Simulation summary

Q: What does PET-MAD-S 1.6 (machine-learned potential) give for Ba2Ca2Hg4BiSb3 (Cm)?
A: The bulk modulus is 33 GPa.

Task: estimate the PBEsol result for Ti2Cu2Co2ZnAl (P-4m2).
Answer: bulk modulus 172 GPa

Task: estimate the PET-OMat-S (machine-learned potential) result for LaPdAl (Pnma).
Answer: bulk modulus 78 GPa

Q: What does PBEsol give for Mn4FePtNi4 (P4mm)?
A: The bulk modulus is 173 GPa.

Task: estimate the PET-OMat-S (machine-learned potential) result for TiFeNi2 (I4/mmm) (same cell size and shape as TiFePt2).
Answer: bulk modulus 69 GPa

Q: What does MEAM (force field) give for Mn5Ni (P-62m)?
A: The bulk modulus is 141 GPa.

Q: What does PBEsol give for ordered Zn0.25Hg0.75S0.25Te0.75 (Pmm2)?
A: The bulk modulus is 47 GPa.

Task: estimate the MACE-MPA-0 (machine-learned potential) result for In5GaSe8 (I-4).
Answer: bulk modulus 34 GPa